| Crystal | Symmetry | System | Functional | Remark | Result | experimental value |
|---|---|---|---|---|---|---|
| Ag3PdLa4 | #123 | Au_Ag (14-fold site), 1 in 12 | HSE06 | doubtful: it includes the strain energy of another functional's geometry | substitutional energy -1.08 eV | - |
| Pd2TeSe6 | #162 | (11-20) facet, 10.1 Å film | HSE06 | - | CBM depth below vacuum 4.77 eV | - |
| RbLiGeF6 | P312 | - | OFR2 | doubtful: it includes the strain energy of another functional's geometry | ΔE_f -2.72 eV/atom | - |
| Cr6CoRu | Pm-3 | - | r2SCAN | doubtful | alloy formation enthalpy from the Pm-3n parent compounds Cr3Ru and Cr3Co 30.30 meV atom⁻¹ | - |
| Nb8N | #136 | W_Nb (14-fold site), 1 in 32 | AM05 | - | N(E) within ~0.4 eV of E_F 0.855 states/eV per atom | - |
| Ni2PtPdCo2Fe6 | #8 | - | PET-OMat-S (machine-learned potential) | - | ΔE_f -0.04 eV/atom | - |
| NaCN | #62 | - | PET-OMat-S+D3(BJ) (machine-learned potential) | doubtful: it relaxed to a cell whose proportions differ from the given one's by over 8% | ΔE_f -0.23 eV/atom | NaCN (Fm-3m): formation enthalpy = -87.5 kJ/mol (298 K) |
| YB4 | P4/mbm | Ag substituting for Y, 1 in 8 | BEEF-vdW | - | N(E) within ~0.4 eV of E_F 0.137 states/eV per atom | - |
| LaAgZn2 | Fm-3m | (110) surface, 4.8 Å film | r²SCAN+SOC | - | surface energy γ 0.85 J/m² | - |
| MgLiBN2 | #119 | (100) facet, 7.6 Å film | PBEsol | - | CBM depth below vacuum 2.32 eV | - |
| AlPtPd2 | #123 | - | RPA@r²SCAN | - | alloy formation enthalpy from the Pm-3m parent compounds Pt3Al and Pd3Al -12.40 meV atom⁻¹ | - |
| BaCuZn2 | R3m | (11-20) surface, 8.6 Å film | HLE17 | - | electron work function 2.98 eV | - |
| Cu3TiO4 | #10 | V_Cu (q = 0) (site 1 of 3), 32-atom cell, from the pure elements | MACE-MPA-0+D3(BJ) (machine-learned potential) | - | ΔE_f 0.88 eV | - |
| Cd3Mg5S8 | #81 | Mg_Cd (q = 0) (site 2 of 2), 32-atom cell, from the pure elements | HSE06 | - | ΔE_f -1.59 eV | - |
| WMnBa2O6 | #139 | S_O, 1 in 18 | PBE0 | not the ground state | calculated widest DOS gap near the Fermi level E_F 2.579 eV; calculated E_LUMO − E_HOMO 2.579 eV; net spin magnetic moment per cell 15 μB; max. atomic spin moment m_s 4.302 μB | - |
| AlAgCoTi | #99 | V_Ag (q = 0), 32-atom cell, from the pure elements | r2SCAN | doubtful: the cells may be in different spin or electronic states, so their differences needn't come from the stated change | ΔE_f 0.05 eV | - |
| Cu2EuSi2 | #139 | (100) facet, 4.0 Å film | PBEsol | - | electron work function 3.82 eV | - |
| V2Nb3HfN6 | #156 | Vac_V (q = 0) (site 1 of 2), 48-atom cell | rMS-RPBEl | - | N(E) within ~0.4 eV of E_F 0.367 states/eV per atom | - |
| IrCs3F6 | #12 | F_i (q = 0), 30-atom cell | HSE06 | doubtful: differences from other cells or methods may come from unequal k-meshes, smearings or other settings | max. atomic spin moment m_s 0.641 μB | - |
| Al4Ni2RhIr | - | (11-20)-oriented film, about 8 Å thick ({110} on the underlying cubic axes), with Ga for the outermost Al | N12 | - | calculated E_gap 0.00 eV | - |
| TiIrO4 | I41md | (110) surface, 6.9 Å film | r²SCAN+rVV10 | - | N(E) within ~0.2 eV of E_F 0.576 states/eV per atom | - |
| Ir3RhCo2Sr3Ge6 | #22 | - | r2SCAN | - | density 8.906 g cm⁻³; mean NN distance 2.566 Å; unit-cell parameter a 5.850 Å; lattice parameter b 10.87 Å; cell length c 17.55 Å; average distance from Rh to its 4 nearest neighbors 2.478 Å | - |
| Co12MoNb2Ta | #107 | - | HSE06 | - | N(E) within ~0.4 eV of E_F 0.487 states/eV per atom | - |
| AlAgY | #187 | (11-20) facet, 6.9 Å film | PBEsol | doubtful: the cells may differ in a second way, such as a distortion that only some of them made, so their differences needn't come from the stated change | electron work function 3.88 eV | - |
| Si4Sn3Ge | #215 | Ga_Si, 25% Ga | r2SCAN | - | N(E) within ~0.4 eV of E_F 0.315 states/eV per atom | - |
| Sc2AsSb | #166 | (11-20) facet, 5.9 Å film | r2SCAN | - | surface energy γ 1.33 J/m² | - |
| WMo2Se2Te4 | P-6m2 | Sb substituting for W, 1 in 4 | optPBE-vdW | - | substitutional energy 2.69 eV | - |
| MoW6 | #12 | (110) facet, 8.7 Å film | r2SCAN | - | electron work function 4.59 eV | - |
| Al10Ga2As3P5Sb4 | #8 | - | optPBE-vdW | - | calculated E_gap 0.00 eV | - |
| Sn3Sb4 | #12 | Bi_Sn (site 1 of 3), 1 in 18 | r2SCAN | - | substitutional energy 0.23 eV | - |
| Pt4Ru5 | #139 | (001) facet, 7.6 Å film | LDA | doubtful: it includes the strain energy of another functional's geometry | surface energy γ 3.32 J/m² | - |
| NaZnAsO4 | I-4 | (100) surface, 12.8 Å film | PBEsol | - | surface energy γ 0.58 J/m² | - |